First-principles data

Formula	Space group	System	Functional	Remark	Result	experimental value
rhombohedral ruthenium metal	R-3m	(11-20) slab, 4.0 Å thick	AM05	-	theoretical energy gap 0.0 eV	bulk Ru (hexagonal, P63/mmc): band gap 0 eV (a metal, no gap)
tetragonal NiO$_{2}$Rb$_{3}$	P4$_{2}$/mnm	(100) slab, 12.5 Å thick	HSE06 hybrid DFT	-	net spin moment 0.2 μB/atom	-
BaLaPSe	R3m	-	MACE-MPA-0 (machine-learned potential)	-	average volume per atom 32 Å³/atom	-
tetragonal Ta$_{5}$Ti$_{2}$	I4/mmm	neutral C in an interstitial position, 35-atom supercell, Ta-rich conditions	DFT (PBEsol)	doubtful: the cell's symmetry or starting geometry may have kept it from a lower structure	defect formation enthalpy ΔH$_{f}$ -0.3 eV	-